Computed values

* (100)-oriented orthorhombic Hf0.5Zr0.5O2 on amorphous SiO2, added Al atom (bonded to 5 O at 1.77 to 2.02 Å; 1.5 Å into the orthorhombic Hf0.5Zr0.5O2 from the interface) at an O vacancy with 2 Al in place of Hf and Zr beside it (charge +2; 1.2 Å into the orthorhombic Hf0.5Zr0.5O2 from the interface) in a stack: PBEsol ΔSCF on HSE06 geometries (remark: atoms' shifts narrowly missed their lab check; one small model of the interface; the alloy is an ordered stand-in) core-level Al 2p binding energy (from the valence band maximum of orthorhombic Hf0.5Zr0.5O2, calibrated to one measured line) 73.21 eV
* amorphous Al2O3 film between (110)-oriented molybdenum electrodes, Al atom (bonded to 6 O at 1.85 to 2.09 Å; 3.0 Å into the amorphous Al2O3 from the electrode's outer plane) in a stack: r2SCAN ΔSCF (remark: atoms' shifts narrowly missed their lab check; one small model of the interface; the stack has a lower, rebuilt form; the oxide's binding energies are probably too high) Al 2p core-electron binding energy (CEBE) from the Fermi level, with one-line calibration to experiment 75.02 eV